Calculated properties

alpha-Ga2O3 [R-3c], (0001) surface, 6.7 Å film
functional: HSE06@PBE
VBM depth below vacuum: 8.53 eV

HgSnN2 [P3m1]
functional: PET-OMat-S (machine-learned potential)
lowest Γ-point phonon frequency excluding acoustic modes (imaginary reported as negative): 48.28 cm⁻¹

PdAuSn8, (010) film, about 12 Å thick (on the ordered crystal's own axes), with Bi for the outermost Sn
functional: DFT-PBE
mean distance to the closest neighbouring atom: 2.876 Å
thickness d from the bottommost to the topmost atom: 9.238 Å
distance from a substituent to the closest unsubstituted atom of the slab: 2.954 Å

In6Se5S [Cm], sheet, 1 layer
functional: PBE+D3(BJ)
cleavage energy: 0.31 J/m2

orthorhombic SrSnO3 [Pnma], (001) surface, 5.8 Å film
functional: PBEsol+D3(BJ)
remark: doubtful: it includes the strain energy of another functional's geometry
surface energy: 1.39 J/m2

Ni6Ge2P [P-62m], (10-10) surface, 21.2 Å thick film
functional: DFT-PBEsol
electron work function: 4.86 eV

AuAg3 [R-3m], (11-20) surface, 5.7 Å film
functional: DFT-PBEsol
mean distance to the closest neighbouring atom: 2.760 Å
film thickness (nucleus to nucleus): 4.153 Å
separation of the closest pair of atoms: 2.726 Å

MnFeNi2 [P4/mmm], (110) surface, 5.6 Å film
functional: DFT-PBE
surface energy: 1.98 J/m2

NbVN2 [P3m1]
functional: PET-OMAD-S (machine-learned potential)
ΔHf: -0.93 eV per atom

InGaNAs [P3m1]
functional: DFT-PBEsol
average DOS within approximately ±0.4 eV of the Fermi level: 0.123 states/eV per atom

In2Ga2As3P [Cm]
functional: GFN1-xTB (tight binding)
cell volume per atom: 24.7 Å³/atom

HfTa2O6 [P-3m1], (11-20) surface, 5.4 Å film
functional: DFT-PBEsol
mean distance to the closest neighbouring atom: 2.012 Å
film thickness (nucleus to nucleus): 4.597 Å
separation of the closest pair of atoms: 1.942 Å

GeSb (germanium antimonide) [Fm-3m], (001) surface, 14.3 Å thick film
functional: DFT-PBEsol
average DOS within approximately ±0.2 eV of the Fermi level: 0.456 states/eV per atom

MgGeP2 (magnesium germanium phosphide) [Pna2_1], (010) surface, 12.2 Å thick film
functional: DFT-PBE
VBM depth below vacuum: 5.48 eV

ordered Sn0.25Si0.75O2 [C2/m]
functional: DFT-PBE
unit-cell parameter a: 8.652 Å
cell length b: 5.700 Å
cell length c: 4.392 Å
calculated density: 5.076 g/cm3
mean distance to the closest neighbouring atom: 1.815 Å
interaxial angle β in the conventional cell: 91.71 °

CuAgCl2 [P3m1], (11-20) surface, 7.9 Å thick film
functional: DFT-HSE06
electron affinity χ: 3.70 eV